Calculated properties

Sr2TiCrO6 (Fm-3m), neutral lithium at an interstitial site (Li_i), 40 atoms per supercell by hybrid DFT (HSE06) => net spin moment of the cell 9 μB